{"compound": "C-on-Si substitutional center near the interface of SiO2 with the polar basal planes of 4H-SiC", "system": "a-SiO2/4H-SiC(000-1) C-face, interface 2, 5.2 Å into the a-SiO2, site bonded to 4 O", "method": "hybrid DFT (HSE06)", "remark": "one site in one model; one charge is only metastable; this method missed its lab check; includes rebonding", "vertical level above valence band of 4H-SiC (charge +1 to 0) [eV]": 1.72, "relaxation energy after the vertical transition (charge +1 to 0) [eV]": 2.00, "mass-weighted displacement ΔQ between the charge states (+1/0) [amu^½ Å]": 8.3}